Simulation summary

PBEsol predicts that the (112̄0) BaCuBi surface (space group #187) (thickness t = 9.3 Å) has a surface energy of 0.7 J/m2. r2SCAN+rVV10 gives the (101) surface of HfGeO4 (space group I41/a) (4.4 Å film) a surface energy of 1.5 J/m2. MACE-MPA-0 (machine-learned potential) predicts that the (112̄0) FeCo₃Ni₃ surface (space group #160) (thickness t = 6.1 Å) has a surface energy of 2.5 J/m2. PET-OMat-S (machine-learned potential) predicts that the (0001) phenacite-type Ge₃N₄ surface (thickness t = 7.7 Å) has a surface energy of 2.0 J/m2. PET-OMat-S (machine-learned potential) gives the (001) surface of FeCo2Se4 (space group C2/m) (5.3 Å film) a surface energy of 0.6 J/m2. PBEsol gives the (100) Fe₅Co₄Ge surface (space group #12) (thickness t = 5.7 Å) a surface energy of 3.1 J/m2. PBEsol gives the (110) Nb₅Mn₄Ru surface (space group #123) (thickness t = 8.6 Å) a surface energy of 2.7 J/m2. LDA predicts that the (010) surface of Ca5ZnO6 (space group C2/m) (14.9 Å film) (remark: doubtful: it includes the strain energy of another functional's geometry) has a surface energy of 1.6 J/m2. r2SCAN+rVV10 predicts that the (100) K₂MgH₄ surface (space group #139) (thickness t = 10.0 Å) (remark: doubtful: it includes the strain energy of another functional's geometry) has a surface energy of 0.5 J/m2. r²SCAN predicts that the (11-20) surface of CaZn (space group R-3m) (6.5 Å film) has a surface energy of 0.8 J/m2. r²SCAN gives the (112̄0) Ta₂WMoP₄ surface (space group #187) (thickness t = 4.9 Å) a surface energy of 2.3 J/m2. r2SCAN+D3(BJ)-ATM predicts that the (010) ScNbO₄ surface (space group #15) (thickness t = 10.5 Å) (remark: doubtful: the cells may differ in a second way, such as a distortion that only some of them made, so their differences needn't come from the stated change) has a surface energy of 1.2 J/m2. PBEsol gives the (10-10) surface of Ti3Pd3Ge2Si (space group P-62m) (5.7 Å film) a surface energy of 2.2 J/m2. MACE-MPA-0 (machine-learned potential) predicts that the (100) GdPd₂Si surface (space group #62) (thickness t = 11.0 Å) has a surface energy of 1.5 J/m2. MACE-MPA-0 (machine-learned potential) gives the (110) Ir₄Pt₅ surface (space group #139) (thickness t = 11.7 Å) a surface energy of 2.7 J/m2. r²SCAN gives the (101̄1) ThCd₂ surface (space group #191) (thickness t = 13.3 Å) a surface energy of 1.0 J/m2. HSE06 predicts that the (101) IrAuSn₄ surface (space group #123) (thickness t = 11.3 Å) (remark: doubtful: it includes the strain energy of another functional's geometry) has a surface energy of 0.6 J/m2. PET-OMat-S (machine-learned potential) gives the (100) LiFeO₃ surface (space group #52) (thickness t = 9.5 Å) (remark: not the ground state) a surface energy of 0.9 J/m2. r2SCAN+SOC gives the (010) surface of Sb2Se3 (space group P21/m) (8.0 Å film) (remark: doubtful: it includes the strain energy of another functional's geometry) a surface energy of 0.1 J/m2. PET-MAD-S 1.6 (machine-learned potential) predicts that the (001) Ba₂NbN₃ surface (space group #15) (thickness t = 13.1 Å) has a surface energy of 0.8 J/m2. PET-OMat-S (machine-learned potential) gives the (010) MnPt₂Zn₈ surface (space group #71) (thickness t = 3.5 Å) (remark: not the ground state) a surface energy of 0.8 J/m2. r²SCAN gives the (112̄0) SrBeSbH surface (space group #156) (thickness t = 12.6 Å) a surface energy of 0.8 J/m2. HSE06 gives the (100) SrAuBi₂ surface (space group #129) (thickness t = 7.1 Å) (remark: doubtful: it includes the strain energy of another functional's geometry) a surface energy of 0.5 J/m2. GAM predicts that the (010) surface of InGa3AlSb5 (space group Cm) (4.4 Å film) (remark: doubtful: it includes the strain energy of another functional's geometry) has a surface energy of 0.3 J/m2. PBEsol predicts that the (001) TaW₃Mo₈ surface (space group #71) (thickness t = 9.4 Å) has a surface energy of 3.7 J/m2. HSE06 gives the (100) GdScGe surface (space group #139) (thickness t = 4.2 Å) (remark: doubtful: it includes the strain energy of another functional's geometry) a surface energy of 1.2 J/m2. GAM predicts that the (101) AgZn₄ surface (space group #139) (thickness t = 8.2 Å) (remark: doubtful: it includes the strain energy of another functional's geometry) has a surface energy of 0.9 J/m2. r²SCAN gives the (100) YPd₂Ga surface (space group #62) (thickness t = 7.3 Å) a surface energy of 1.6 J/m2. PBEsol predicts that the (110) Sr₂MgAu surface (space group #123) (thickness t = 10.8 Å) has a surface energy of 0.5 J/m2. vdW-DF-C09 predicts that the (110) CaBi₂O₄ surface (space group #12) (thickness t = 13.3 Å) has a surface energy of 0.9 J/m2. MS0 gives the (010) Sc₃InGaN₅ surface (space group #44) (thickness t = 6.8 Å) (remark: doubtful: it includes the strain energy of another functional's geometry) a surface energy of 1.0 J/m2. r²SCAN gives the (100) AuAsTe surface (space group #12) (thickness t = 22.9 Å) a surface energy of 0.4 J/m2.